DFT results

Calculations on HfTi₂N₃ (C2/m, no. 12) with LDA (remark: doubtful: it includes the strain energy of another functional's geometry) yield a formation enthalpy of -2.2 eV/atom.
Calculations on MgAgScSe₃ (Cm, no. 8) with GGA-PBEsol yield a formation enthalpy of -1.0 eV/atom.
Calculations on Rh3NiCu2 (P4mm) with PET-OMat-S (machine-learned potential) yield a formation enthalpy of 0.1 eV/atom.
Calculations on Li₂MgPbS₄ (I4̄, no. 82) with PET-MAD-S 1.6 (machine-learned potential) yield a formation enthalpy of -1.1 eV/atom.
With LDA, we obtain for Cs₃Li₃As₂ (R3̄m, no. 166) (remark: doubtful: it includes the strain energy of another functional's geometry) a formation enthalpy of -0.5 eV/atom.
Calculations on VZnHgGa (I4/mmm) with r2SCAN+rVV10 (remark: doubtful: it includes the strain energy of another functional's geometry) yield a formation enthalpy of 0.1 eV/atom.
Calculations on HfZrW₂C₄ (P2/m, no. 10) with r²SCAN yield a formation enthalpy of -0.5 eV/atom.
With LDA, we obtain for C₁₀H₁₀Cl₂CdN₆O₂ (P1̄, no. 2) (remark: doubtful: it includes the strain energy of another functional's geometry) a formation enthalpy of -0.4 eV/atom.
Calculations on MnIrZn₄ (Immm, no. 71) with HSE06 (remark: not the ground state) yield a formation enthalpy of -0.2 eV/atom.
With MS-B86bl, we obtain for RhPt₄Ag₃ (P3m1, no. 156) (remark: doubtful: it includes the strain energy of another functional's geometry) a formation enthalpy of 0.1 eV/atom.
Calculations on Cd₃ZnTe₄ (C2/m, no. 12) with PET-OMAD-S (machine-learned potential) yield a formation enthalpy of -0.2 eV/atom.
With GGA-PBEsol, we obtain for Zr₂Pd₂InAs (I4̄2d, no. 122) a formation enthalpy of -0.7 eV/atom.